Task: estimate the r2SCAN+U result for a (1 1 0)-oriented VBaAs₂O₈ surface [P2₁/c] (Ba-terminated, with O beneath, from the bulk band edges).
Answer: ionization potential 5.77 eV

Q: What does DFT (r2SCAN) give for a (0 1 1)-oriented Sn₄C₂O₁₂P₂ surface [P2₁/c] (O-terminated, with SnO, P and SnO beneath, from the bulk band edges)?
A: The ionization potential is 6.63 eV.

Task: estimate the r2SCAN+rVV10 result for the (2 0 1̄) surface of silver hafnium telluride Ag₂HfTe₃ [C2/m] (Te-terminated, with Te and HfTe beneath, from the bulk band edges).
Answer: ionization potential 5.08 eV

Task: estimate the hybrid DFT (HSE06) result for the (0001) surface of Cu3VSeS3 [R3m] (ending in V over SeS3, from the bulk band edges).
Answer: ionization potential 4.45 eV

Task: estimate the DFT (r2SCAN) result for the (010) surface of SrAlO(BO3) [Pccn] (ending in O over Sr, O and B, from the bulk band edges).
Answer: ionization potential 6.10 eV

Task: estimate the hybrid DFT (HSE06) result for the (110) surface of omeiite (OsAs2) [Pnnm] (ending in As over As and 2 Os, from the bulk band edges).
Answer: ionization potential 5.95 eV

Task: estimate the r2SCAN+rVV10 result for a (1 1 0)-oriented ordered CdSn₀.₅Si₀.₅As₂ surface [I4̄] (CdSiAs₂-terminated, with As beneath, from the bulk band edges).
Answer: ionization potential 5.26 eV

Q: What does hybrid DFT (HSE06) give for a (3 1 1̄)-oriented C₆H₁₂CaMnO₁₂ surface [C2/c] (terminated by H (out of CH₄O), with H, HO (out of HO₂), a half layer of H₂O₂, O (out of HO₂), CH₃O (out of CH₄O) and O beneath, from the bulk band edges)?
A: The ionization potential is 5.91 eV.